V3In (Pm-3n): theory against experiment

### Band gap
| source | value | notes |
|---|---|---|
| DFT (LDA) | 0.00 eV | calculated |
| vdW-DF-C09 | 0.00 eV | calculated |
| optB88-vdW | 0.00 eV | calculated |
| revTPSS | 0.00 eV | calculated |
| hybrid DFT (HSE06) | 0.00 eV | calculated |
| MS-PBEl | 0.00 eV | calculated |
| BEEF-vdW | 0.00 eV | calculated |
| HSE12s | 0.00 eV | calculated |
| AM05 | 0.00 eV | calculated |
| WC | 0.00 eV | calculated |
| PBEsol+SOC | 0.00 eV | calculated |
| PBEsol+DMFT | 0.00 eV | calculated |
| DFT (r2SCAN) | 0.00 eV | calculated |
| DFT (PBEsol) | 0.00 eV | calculated |
| experiment | 0 eV | A15, a metal, no gap |